[PET-OMat-S (machine-learned potential)] nickel tin bismuth antimonide (Ni3Sn2BiSb) (Cm), superlattice with 1/1 periodicity: elastic Debye temperature = 248.9 K
[PET-OMAD-S (machine-learned potential)] Ga2SbAs (P-4m2), 2 + 2 superlattice: elastic Debye temperature = 266.1 K
[SevenNet-l3i5 (machine-learned potential)] GeZrO4 (Pc): elastic Debye temperature = 564.0 K
[PET-OMat-S (machine-learned potential)] Ti-Co-Ni-Cu compound Ti4CoNiCu2 (P4mm), superlattice with 1/1 periodicity: elastic Debye temperature = 422.7 K
[PET-OMat-S (machine-learned potential)] palladium lead germanide (Pd2PbGe) (Pmn21): elastic Debye temperature = 199.6 K
[PET-OMat-S (machine-learned potential)] yttrium manganese nickel oxide (Y2MnNiO6) (P-6m2), superlattice with 1/1 periodicity: elastic Debye temperature = 509.3 K
[PBE] In2Ga2P2SbAs (Pmm2), 1 + 1 superlattice (remark: doubtful): elastic Debye temperature = 279.0 K
[PBE] hafnium scandium nitride (HfScN2) (P4/mmm), superlattice with 1/1 periodicity: elastic Debye temperature = 641.2 K
[Stillinger-Weber (force field)] ordered Cd0.75Zn0.25S0.5Te0.25Se0.25 (Pm), superlattice with 1/1 periodicity: elastic Debye temperature = 272.6 K
[PET-MAD-S 1.6 (machine-learned potential)] ordered AlSb0.5As0.5 (Pmm2), superlattice with 3/3 periodicity: elastic Debye temperature = 323.0 K
[PBE] Li4GaBSb2 (R-3m), superlattice with 1/1 periodicity: elastic Debye temperature = 296.2 K
[MACE-MPA-0 (machine-learned potential)] ordered Mg0.5Cd0.5O (Cm): elastic Debye temperature = 333.6 K
[SevenNet-l3i5 (machine-learned potential)] Ba2AsPBr2 (P1), superlattice with 1/1 periodicity: elastic Debye temperature = 159.4 K
[PET-MAD-S 1.6 (machine-learned potential)] LaSiGe (I-4m2), 1 + 1 superlattice: elastic Debye temperature = 229.5 K
[GFN1-xTB (tight binding)] ordered Si0.5Ge0.5C3 (P-4m2), superlattice with 1/1 periodicity: elastic Debye temperature = 1135 K
[PET-OMAD-S (machine-learned potential)] TiMo2RuCN (Imm2), 1 + 1 superlattice: elastic Debye temperature = 527.4 K